Computed values

formula & method & remark & reaction energy for dissociation at 0 K [eV] \\
\hline
the gas-phase dissociation BClBr2⁻ → BClBr + Br⁻ & ωB97M-V//ωB97X-D3(BJ) & not checked against measurements & 1.70 \\
gas-phase dissociation Si(iPr)Cl2⁺ → Si(iPr)Cl⁺ + Cl & ωB97M-V//ωB97X-D3(BJ) & not checked against measurements & 4.51 \\
the gas-phase dissociation Mo(EtCp)2H⁻ → Mo(EtCp)H + EtCp⁻ & ωB97M-V//ωB97X-D3(BJ) & not checked against measurements; a ground state's spin is unsure & 3.94 \\
gas-phase dissociation Zr(OMe)3(SMe)⁺ → Zr(OMe)3 + SMe⁺ & ωB97M-V//ωB97X-D3(BJ) & not checked against measurements & 4.92 \\